DFT results

Within PET-OMat-S+D3(BJ) (machine-learned potential), monoclinic CH₇N₇O₄ (Pc, monoclinic) (+1.5% isotropic strain within the (001) plane) is found to have an energy relative to the unstrained cell of 0.181 meV/atom and a mean in-plane stress, positive in tension of 0.177 GPa.
Ce2HfO6 (P-3m1) (-3% uniaxial strain along [0001], other dimensions held) was studied in SevenNet-0+D3(BJ) (machine-learned potential), where its energy relative to the unstrained cell equals 9.851 meV/atom and its uniaxial stress, positive in tension equals -8.704 GPa.
monoclinic Al₂Ga₂NP₃ (Cm, monoclinic) ((100)-plane biaxial strain: +2%, cell clamped out of plane) was studied in GFN1-xTB (tight binding), where its energy relative to the unstrained cell equals 8.378 meV/atom and its mean in-plane stress, positive in tension equals 3.289 GPa.
Within r²SCAN+SOC, cubic BeTe (F-43m, cubic) (strained +2.25% in shear between [110] and [001]) is found to have an energy relative to the unstrained cell of 1.864 meV/atom and a shear stress of 1.172 GPa.
BeCN2 (I-42d) (+1.5% biaxial strain in the (001) plane) was studied in PET-MAD-S 1.6 (machine-learned potential), where its energy relative to the unstrained cell equals 1.483 meV/atom and its mean in-plane stress, positive in tension equals 1.641 GPa.
Within r2SCAN meta-GGA, monoclinic In₆S₇ (P2₁/m, monoclinic) (+1.5% isotropic strain within the (001) plane) is found to have an energy relative to the unstrained cell of 2.565 meV/atom and a mean in-plane stress, positive in tension of 1.208 GPa.
monoclinic ordered In₀.₅Al₀.₅Te (Cm, monoclinic) (uniaxial [100] strain of -1.5%) was studied in DFT (PBEsol), where its energy relative to the unstrained cell equals 1.104 meV/atom and its uniaxial stress, positive in tension equals -0.746 GPa.
Within DFT-LDA, stannite Cu2CdSiTe4 (I-42m) (-4.5% biaxial strain in the (100) plane, other dimensions held) is found to have an energy relative to the unstrained cell of 49.63 meV/atom and a mean in-plane stress, positive in tension of -7.210 GPa.
trigonal AuPt₂Sr₆ (P-31m, trigonal) (+1.2% isotropic strain within the (0001) plane) was studied in optB88-vdW, where its energy relative to the unstrained cell equals 1.553 meV/atom and its mean in-plane stress, positive in tension equals 0.495 GPa.
Within SevenNet-l3i5 (machine-learned potential), tetragonal CuTbAs₂ (P4/nmm, tetragonal) ((001)-plane biaxial strain: +1.5%, cell clamped out of plane) is found to have an energy relative to the unstrained cell of 5.460 meV/atom and a mean in-plane stress, positive in tension of 2.963 GPa.
hexagonal AlTiB₄ (P6/mmm, hexagonal) ((11-20)-plane biaxial strain: +3%, cell clamped out of plane) was studied in CHGNet 0.3.0 (machine-learned potential), where its energy relative to the unstrained cell equals 15.82 meV/atom and its mean in-plane stress, positive in tension equals 9.477 GPa.
Within GFN1-xTB (tight binding), trigonal B₅AlP₅As (P3m1, trigonal) (uniaxial [11-20] strain of +1.5%) is found to have an energy relative to the unstrained cell of 2.373 meV/atom and a uniaxial stress, positive in tension of 3.682 GPa.
Within r2SCAN meta-GGA, cubic In₇Pd₃ (Im-3m, cubic) (uniaxial [001] strain of +1.2%) is found to have an energy relative to the unstrained cell of 1.074 meV/atom and a uniaxial stress, positive in tension of 1.373 GPa.
CF-type Al₂CaO₄ (+3% isotropic strain within the (001) plane) was studied in DFT (PBEsol), where its energy relative to the unstrained cell equals 18.98 meV/atom and its mean in-plane stress, positive in tension equals 10.27 GPa.
Within DFT (PBEsol), hexagonal Ta₇YO₁₉ (P-6c2, hexagonal) (+1% isotropic strain within the (0001) plane) is found to have an energy relative to the unstrained cell of 3.325 meV/atom and a mean in-plane stress, positive in tension of 4.239 GPa.
orthorhombic PdGeS (Pca2₁, orthorhombic) ((010)-plane biaxial strain: +1.5%, cell clamped out of plane) was studied in PET-MAD-S 1.6 (machine-learned potential), where its energy relative to the unstrained cell equals 6.577 meV/atom and its mean in-plane stress, positive in tension equals 3.861 GPa.
RhSn4 (P3121) (-1% biaxial strain in the (11-20) plane) was studied in MACE-MPA-0 (machine-learned potential), where its energy relative to the unstrained cell equals 1.816 meV/atom and its mean in-plane stress, positive in tension equals -1.249 GPa.
trigonal BiSnIn₂Au (P3m1, trigonal) (+3% isotropic strain within the (0001) plane) was studied in SCAN+rVV10 (remark: doubtful), where its energy relative to the unstrained cell equals 9.007 meV/atom.
Fe5Co3PtNi (P4mm) (-1% uniaxial strain along [110]) was studied in MACE-MPA-0 (machine-learned potential) (remark: doubtful: it relaxed to a cell whose proportions differ from the given one's by over 8%), where its energy relative to the unstrained cell equals 0.390 meV/atom and its uniaxial stress, positive in tension equals -1.012 GPa.
Within DFT-LDA, rhombohedral SnU (R-3m, rhombohedral) (uniaxial [0001] strain of +2.4%) (remark: doubtful) is found to have an energy relative to the unstrained cell of 7.342 meV/atom.
orthorhombic ordered Sn₀.₅Si₀.₅C₃ (Amm2, orthorhombic) (uniaxial [010] strain of +1%) was studied in rev-vdW-DF2, where its energy relative to the unstrained cell equals 0.069 meV/atom and its uniaxial stress, positive in tension equals 0.214 GPa.
hexagonal La₂O₃ (uniaxial [11-20] strain of +1%) was studied in LAK, where its energy relative to the unstrained cell equals 0.422 meV/atom and its uniaxial stress, positive in tension equals 0.846 GPa.
SrO2 (I4/mmm) (-1% uniaxial strain along [100]) was studied in MACE-MPA-0 (machine-learned potential), where its energy relative to the unstrained cell equals 0.560 meV/atom and its uniaxial stress, positive in tension equals -1.196 GPa.
Within EAM (force field), monoclinic Cu₇Au₃ (C2/m, monoclinic) (uniaxial [100] strain of +2.4%) is found to have an energy relative to the unstrained cell of 2.865 meV/atom and a uniaxial stress, positive in tension of 2.811 GPa.
trigonal Zn₃Hg₃S₄Se₂ (P3m1, trigonal) (uniaxial [11-20] strain of -0.75%) was studied in Stillinger-Weber (force field), where its energy relative to the unstrained cell equals 0.301 meV/atom and its uniaxial stress, positive in tension equals -0.557 GPa.
Within PET-OMat-S (machine-learned potential), Sr2CuF6 (Cmce) (+1% uniaxial strain along [100], other dimensions held) is found to have an energy relative to the unstrained cell of 0.585 meV/atom and a uniaxial stress, positive in tension of 1.195 GPa.
Ag15P4S16Cl3 (I-43d) (+3% biaxial strain in the (110) plane) was studied in r²SCAN+D3(BJ) (remark: doubtful: the cells may differ in a second way, such as a distortion that only some of them made, so their differences needn't come from the stated change), where its energy relative to the unstrained cell equals 2.302 meV/atom and its mean in-plane stress, positive in tension equals 1.437 GPa.
Within PET-OMat-S (machine-learned potential), cubic TiKCs₂F₆ (Fm-3m, cubic) (-2.25% isotropic strain within the (111) plane) is found to have an energy relative to the unstrained cell of 3.010 meV/atom and a mean in-plane stress, positive in tension of -1.144 GPa.
Within PET-OMat-S (machine-learned potential), tetragonal AgFe₈ (I4/mmm, tetragonal) (-2.4% isotropic strain within the (001) plane) is found to have an energy relative to the unstrained cell of 6.173 meV/atom and a mean in-plane stress, positive in tension of -3.264 GPa.
ZnWO4 (P2/c) (-1% uniaxial strain along [001]) was studied in r2SCAN meta-GGA, where its energy relative to the unstrained cell equals 0.751 meV/atom and its uniaxial stress, positive in tension equals -2.186 GPa.
InGe2Te3 (Immm) (+3% biaxial strain in the (001) plane) was studied in PET-OMat-S (machine-learned potential), where its energy relative to the unstrained cell equals 13.19 meV/atom and its mean in-plane stress, positive in tension equals 2.306 GPa.
Within PET-OMAD-S (machine-learned potential), tetragonal TiSc₂Mg₂ (I4/mmm, tetragonal) (strained +1.5% in shear between [001] and [110]) (remark: doubtful: it relaxed to a cell whose proportions differ from the given one's by over 8%) is found to have an energy relative to the unstrained cell of 0.662 meV/atom and a shear stress of 0.661 GPa.